Simulation summary

The reaction [C6H6N]* + ZrCl4 → Cl* + [C6H6N]ZrCl3 at a full inhibitor layer of aniline (bound by aniline + OH* → C6H6N* + H2O; 4.2 per nm²), less one molecule per cell, on a-HfO2 slab with 6.7 surface OH per nm² (1.19 nm² supercell) was studied in r2SCAN+rVV10 (remark: not checked against measurements; in the adsorbed product the ligand only bridges to the surface; one patch of a glass that a learned potential made), where its reaction energy (from the separated reactants to the adsorbed products) equals -0.75 eV.